compound  symmetry  system  functional  result  measured
CaFe2O4-type BaGd2O4  -  -  HSE06  magnetic moment per atom 0.0 Bohr magnetons per atom  -
As2Te2Se  R-3m  -  HSE06  calculated VBM–CBM gap 0.9 eV  As2Te2Se (amorphous): optical gap = 0.83 eV (298 K, photon energy where absorption coefficient is about 8 cm-1, optical transmission)
La-Os compound La2Os  Pnma  (010) face  r2SCAN  surface energy per unit area 0.8 J/m2  -
chalcopyrite ZnSiAs2  I-42d  -  a photovoltaic cell's simulation (drift-diffusion, with HSE06's gap and AMSET on r2SCAN's bands)  PCE under solar illumination 6.83 %; FF under sunlight 79 %; short-circuit current per unit incident power under solar illumination 98 mA/W; open-circuit voltage under solar illumination 0.89 V  -